Computed values

- Sb at the (10-12)[1-210] symmetric tilt grain boundary in hcp Ru, one solute atom per 0.69 nm²: GGA-PBEsol (remark: the same calculation in r2SCAN missed its lab check) impurity segregation energy from substitutional solution in bulk ruthenium, energetically most favourable site (negative if bound) -0.42 eV
- palladium at the coincidence-lattice interface of ruthenium (0001) with the titanium-terminated (111) face of TiN, interfacial solute density of one atom per 1.01 nm², 16:13 surface cells in coincidence at 13.9°, TiN side strained by 0.3% and 0.3%: GGA-PBEsol (remark: not checked against measurements; an idealized interface, with no sites tried inside the TiN) impurity segregation energy from substitutional solution in bulk ruthenium, energetically most favourable site (negative if bound) -0.61 eV